Simulation summary

AsTeCl (space group #156), at 300 K by r²SCAN+rVV10 -> frequency at which the normalised accumulated lattice thermal conductivity reaches 50% 48 cm⁻¹, frequency at which the normalised accumulated lattice thermal conductivity reaches 90% 117 cm⁻¹
CsHgAsS$_3$ (space group #14) by r²SCAN+rVV10 -> average phonon frequency of the Cs atoms 51 cm⁻¹, average phonon frequency of the Hg atoms 61 cm⁻¹, average phonon frequency of the As atoms 175 cm⁻¹, average phonon frequency of the S atoms 218 cm⁻¹
PaS$_2$I (space group #59), at 300 K by r²SCAN+rVV10 -> phonon thermal conductivity 3.8 W/(m K), lattice contribution to thermal conductivity in the isotopically pure limit 3.8 W/(m K), phonon thermal conductivity κ$_{ph}$ in grains of size 100 nm 2.8 W/(m K), phonon thermal diffusivity D$_{ph}$ 2.9 mm²/s, C$_V$ 1.30 MJ/(m³ K), heat-capacity-weighted anharmonic phonon linewidth as a percentage of frequency 1.1
YAgMgTe$_3$ (space group #11), p-type conduction by HSE06 + spin-orbit coupling -> Seebeck coefficient α for a doping density of 1e+18/cm³ at 900 K 449 μV K⁻¹, Seebeck coefficient α for a doping density of 1e+19/cm³ at 900 K 429 μV K⁻¹, Seebeck coefficient α for a doping density of 1e+20/cm³ at 900 K 248 μV K⁻¹, Seebeck coefficient α for a doping density of 1e+21/cm³ at 900 K 106 μV K⁻¹
Na$_3$NpO$_4$(OH)$_2$ (space group #43) by r²SCAN + spin-orbit coupling (remark: The undoped crystal's own electrons and holes change the coefficient by 10 μV/K or more up to 10¹⁸ per cm³ at 900 K, and the second set's often at heavier doping and lower temperature too. Those values hang on the gap, and on giving electrons and holes the same relaxation time. r2SCAN usually makes a gap too narrow. HSE06 gives these bands a gap of 3.14 eV; The holes are so heavy that they may hop rather than move in bands, which the calculation assumes) -> thermopower of the undoped material at 900 K assuming DOS-proportional scattering 767 μV K⁻¹
Bi$_2$O$_2$S (space group #139) by HSE06 + spin-orbit coupling -> intrinsic Seebeck coefficient at 900 K -294 μV K⁻¹
EuPtGe$_3$ (space group #107) by r²SCAN -> mean onsite force constant of the europium atoms 59 N/m, mean onsite force constant of the platinum atoms 173 N/m, mean onsite force constant of the germanium atoms 117 N/m
Sr$_3$MgSb$_2$O$_9$ (space group #164), p-type conduction by r²SCAN + spin-orbit coupling -> Seebeck coefficient α for a doping density of 1e+18/cm³ at 900 K 832 μV K⁻¹, Seebeck coefficient α for a doping density of 1e+19/cm³ at 900 K 634 μV K⁻¹, Seebeck coefficient α for a doping density of 1e+20/cm³ at 900 K 435 μV K⁻¹, Seebeck coefficient α for a doping density of 1e+21/cm³ at 900 K 238 μV K⁻¹
CaCu5-type YFe$_5$ by r²SCAN -> average phonon frequency of the Y atoms 139 cm⁻¹, average phonon frequency of the Fe atoms 185 cm⁻¹
B1 YSe by r²SCAN -> Δ$_{SC}$ 1.0 meV, relative spread of the superconducting gap 68 %, λ$_L$ 43 nm, coherence length 92 nm, phonon-enhanced Sommerfeld coefficient 4.6 mJ/(K² mol of formula units), density of states at the Fermi level for both spins 0.50 per eV per atom
YPtIn (space group #189) by r²SCAN -> d$_{NN}$(Pt–In) 2.77 Å, d$_{NN}$(Y–Pt) 3.02 Å
Al$_3$O$_3$N (space group #166) by r²SCAN -> average LO phonon energy 103 meV